Computed values

[DFT-PBE] Pb5SeTe4 [C2/m]: V/N = 34 Å3/atom
[DFT-PBE] orthorhombic Ta₅Ge₃ [Fmmm, No. 69], point defect Ga(Ge) (9-fold site), sublattice concentration 1/12: average DOS within approximately ±0.4 eV of the Fermi level = 0.349 states/eV per atom
[DFT-PBEsol] (100) tetragonal HfO₂ surface, thickness t = 5.4 Å: valence band maximum below the vacuum level = 4.9 eV
[PET-OMAD-S (machine-learned potential)] (001) cubic K₃SbS₄ surface [I4̄3m, No. 217], thickness t = 15.3 Å: γ_surf = 0.2 J/m^2
[DFT-PBE] (110) B2 RuAl surface, thickness t = 8.5 Å: average nearest-neighbour interatomic distance = 2.588 angstrom, extent of the slab's atomic coordinates along the surface normal = 6.339 angstrom, minimum atomic pair distance r_min = 2.582 angstrom
[DFT-PBE] SnGe4Te5 [Cm], (010) surface, 6.3 Å film (remark: doubtful: the cell's symmetry or starting geometry may have kept it from a lower structure): EA = 4.3 eV
[DFT-r2SCAN] monoclinic CsLiH₄SO₅ [Cm, No. 8], point defect v(O)⁰ (site 1 of 4), 24-atom supercell, elemental reference states (remark: doubtful: it includes the strain energy of another functional's geometry): formation energy E_f = 3.7 eV
[LDA+SOC] PdSi [Pmmn], (001) surface, 20.0 Å film: average DOS within approximately ±0.2 eV of the Fermi level = 0.202 states/eV per atom
[DFT-PBEsol] (010) orthorhombic ordered Sc₀.₆In₀.₄N surface [Immm, No. 71], thickness t = 4.6 Å: average nearest-neighbour interatomic distance = 2.199 angstrom, extent of the slab's atomic coordinates along the surface normal = 2.377 angstrom, minimum atomic pair distance r_min = 2.141 angstrom
[SevenNet-l3i5 (machine-learned potential)] tetragonal Mg₂Mn₂N [P4/mmm, No. 123], point defect v(Mg)⁰, 30-atom supercell, elemental reference states (remark: not the ground state): formation energy E_f = -1.0 eV
[DFT-PBEsol] trigonal PbSn₂C₃ [P3m1, No. 156], point defect Al(Sn) (site 2 of 2), sublattice concentration 1/8 (remark: doubtful): net μ_spin per cell = 0.168 μB, largest single-site spin moment (m_max) = 0.008 μB
[HSE06@PBE] (0001) rhombohedral InGaO₃ surface [R3̄, No. 148], thickness t = 19.1 Å: calculated direct gap Eg,dir = 3.050 eV; vs measured: bulk InGaO3 (β-Ga2O3 type, C2/m): band gap 3.3 eV (approximate)